First-principles data

HSE06 gives CdIn2UCl8 (P2/m) a computed E_g^dir of 2.28 eV. r²SCAN gives Zr3TlS (Cmcm, No. 63) a Zr 4d PDOS per atom integrated over occupied states of 3.1, a DOS-weighted average of E − E_F over occupied Zr 4d states of -2.06 eV, a Tl 6s PDOS per atom integrated over occupied states of 1.3, a DOS-weighted average of E − E_F over occupied Tl 6s states of -7.27 eV, a Tl 6p PDOS per atom integrated over occupied states of 2.5 and a DOS-weighted average of E − E_F over occupied Tl 6p states of -2.08 eV. r²SCAN+rVV10 gives Y4IrTe2S (P2/m) a CIELAB lightness L* of 62, an a* coordinate in CIELAB color space of -4, a colour coordinate b* of -6 and a metric chroma C*_ab of 7. r²SCAN+rVV10 gives CsGdCdS3 (Cmcm, No. 63) a net magnetic moment μ of 0.0 μ_B/atom.